Crystal	System	Method	Remark	Result
SiCO glass without hydrogen (carbon content 9 at.%, represented by Si42C10O64)	reaction Si-O + HCl → Si-Cl + H-O of one molecule with one Si-O bond, post-reaction configuration for one bond chosen for a low-lying saddle point, originally 1.7 Å long, with target Si attached to 3 O and 1 C and departing O to 2 Si at 125° relative to the bond	r²SCAN+rVV10	the glass is a bond-switching model	Bader effective charge of the Si being attacked 3.07 e; QTAIM charge of the leaving O atom -1.47 e; Bader charge on the Cl atom of the molecule -0.75 e; q_Bader(transferred H) 0.67 e
borophosphosilicate glass with three B and two P to 14 Si (modelled as Si28B6P4O75)	reaction Si-O + H2O → Si-OH + H-O of one molecule with one Si-O bond, at one 1.62 Å bond picked as typical, with the attacked Si bonded to 4 O, and the leaving O to 2 Si at an angle of 143° to the bond, before the molecule comes	r²SCAN+rVV10	the glass is a bond-switching model	Bader effective charge of the Si being attacked 3.27 e; QTAIM charge of the leaving O atom -1.63 e
hydrogenated amorphous silicon carbonitride (SiCN:H) with 39% H (modelled as Si36N22C28H54)	reaction Si-N + CH3OH → Si-OCH3 + H-N of one molecule with one Si-N bond, at one 1.76 Å bond picked as typical, with the attacked Si bonded to 4 N, and the leaving N to 1 H and 2 Si at angles of 112° and 113° to the bond, in the product	r²SCAN+rVV10	the glass is a bond-switching model; other bonds change too	Bader effective charge of the Si being attacked 3.10 e; QTAIM charge of the leaving N atom -1.60 e; Bader charge on the O atom of the molecule -1.44 e; q_Bader(transferred H) 0.41 e
SiBCN glass (H atomic fraction 8%, model stoichiometry Si28B24N54C8H10)	reaction Si-C + NH3 → Si-NH2 + H-C of one molecule with one Si-C bond, unreacted molecule next to one representative bond, d(Si–C) = 1.88 Å, attacked Si bound to 3 N + 1 C, leaving C to 1 B + 3 Si, angles to the bond at C = 77°, 99°, 115°	r²SCAN+rVV10	the glass is a bond-switching model; other bonds change too	Bader effective charge of the Si being attacked 3.05 e; QTAIM charge of the leaving C atom -2.65 e; Bader charge on the N atom of the molecule -1.42 e; q_Bader(transferred H) 0.47 e